Computed values

Formula & Functional & Remark & d$_{min}$(Al_ads-Al_surf) [Å] & Shortest Al-Sc distance (adsorbate Al, surface Sc) [Å] & Shortest C-Sc distance (adsorbate C, surface Sc) [Å] & Maximum Al–C bond distance in the adsorbate [Å] & Maximum C-C bond length within the adsorbate [Å] \\
\hline
Al(C2H5)Cp adsorbed on Al/Sc-terminated Al3Sc(111) & rev-vdW-DF2 & some starts fell apart, so it may be short-lived & 2.59 & 2.83 & 2.76 & 2.52 & 1.54 \\